First-principles data

[HISS] MgGa2Al2 (space group No. 139), (100) slab, thickness t = 6.2 Å: calculated band gap = 0.00 eV
[HSE06] CdAuIn (space group No. 216): calculated band gap = 0.00 eV
[HSE06] Ti2V6C4AsP3 (space group No. 8): calculated band gap = 0.00 eV
[LDA] NbMo3S4Se4 (space group Cm), sheet, 1 layer: calculated band gap = 0.00 eV
[HSE06+D3(BJ)] In2Te3 (space group No. 1), isolated sheet, number of layers: 2: calculated band gap = 0.72 eV; vs expt.: bulk In2Te3 (sphalerite, high-temperature, F-43m): band gap = 1.0 eV (298 K, approximate)
[PBEsol+DMFT] FeCo3Ni3 (space group No. 176): calculated band gap = 0.00 eV
[evGW0@PBEsol] Sc2CrO6 (space group No. 121): calculated band gap = 4.35 eV
[LDA] MnAl4 (space group I4/m), (110) surface, 8.8 Å film: calculated band gap = 0.00 eV
[HSE06] SrZn2, (10-11) surface slab, approximately 14 Å thick, with Ca on the outermost Sr sites: calculated band gap = 0.00 eV
[HSE06] SrInClBr2 (space group No. 11), (010) slab, thickness t = 14.1 Å: calculated band gap = 4.06 eV
[PBEsol] PtPd2Ag6 (space group No. 12): calculated band gap = 0.00 eV
[HISS] Hf6HgBi2 (space group No. 189): calculated band gap = 0.00 eV
[HSE12] Na3ScBr6 (space group No. 163), (0001) slab, thickness t = 6.5 Å: calculated band gap = 5.46 eV
[HSE06] RbAgS3, (001) surface slab, with a thickness of about 10 Å, orientation given in the ordered crystal's own axes: calculated band gap = 2.33 eV
[PBEsol] Cu4Al3 (space group No. 160), (11-20) slab, thickness t = 4.1 Å: calculated band gap = 0.00 eV; vs expt.: bulk Cu4Al3 (monoclinic): band gap = 0 eV (metallic, no gap)
[BEEF-vdW] AuCu2GaTe4 (space group Amm2): calculated band gap = 0.00 eV
[HSE06] Sr2PdAg (space group Fm-3m), (110) surface, 13.2 Å film: calculated band gap = 0.00 eV
[optB88-vdW] TiV5 (space group Cmmm), (100) surface, 10.8 Å film: calculated band gap = 0.00 eV
[rMS-RPBEl] BaMg (space group No. 123): calculated band gap = 0.00 eV
[HSE06] Ba2Ga2Al2Se5S3 (space group No. 1): calculated band gap = 3.18 eV
[HISS] Ru2CuAl3, (010) surface slab, approx. thickness: 12 Å, orientation: {110} (parent cubic basis), substitution: Ir for outermost Ru: calculated band gap = 0.00 eV
[HSE06] La2BiTe (space group No. 166): calculated band gap = 0.00 eV
[r²SCAN] Sc3CoIn2 (space group No. 123): calculated band gap = 0.00 eV
[HSE06] Ba3SrCa2 (space group P4/mmm), (110) surface, 13.2 Å film: calculated band gap = 0.00 eV
[AM05] Mg3CuAl3Ge2 (space group P-62m), (10-10) surface, 17.4 Å film: calculated band gap = 0.00 eV
[PBEsol+DMFT] VGeSb, (100) surface slab, approximately 7 Å thick, indexed in the ordered unit cell, with Ti on the outermost V sites: calculated band gap = 0.00 eV
[MS-B86bl] NbVRu2 (space group No. 123), (110) slab, thickness t = 8.2 Å: calculated band gap = 0.00 eV
[HSE06] Fe2Co5Ni2Pd3 (space group C2/m): calculated band gap = 0.00 eV
[r2SCAN+SOC] La3Al3Si (space group Imm2), (010) surface, 4.4 Å film: calculated band gap = 0.00 eV
[WC] ZrPbO4 (space group No. 88): calculated band gap = 1.75 eV
[PBEsol] LaSc2Al2 (space group No. 127), (100) slab, thickness t = 8.5 Å: calculated band gap = 0.00 eV
[r2SCAN+SOC] FrZnAs (space group No. 187), (11-20) slab, thickness t = 8.5 Å: calculated band gap = 1.25 eV